DFT results

Task: estimate the HISS result for interstitial H in amorphous InGaZnO4 of low density (5.53 g/cm³) (remark: a learned potential made the glass; not checked against measurements).
Answer: standard deviation over sites of the lowest single-hop barrier (charge +1, the proton moves to another O) 0.28 eV

Q: What does DD-PBE0 give for an O vacancy in amorphous In-Sc oxide (In:Sc = 5:1) (remark: a learned potential made the glass; not checked against measurements; only 4 of 12 sites gave a value; in r2SCAN it would probably ionise first at most sites; a larger cell would probably lower r2SCAN's barrier at most sites)?
A: The standard deviation over sites of the lowest single-hop barrier (charge 0, the vacancy moves) is 0.29 eV.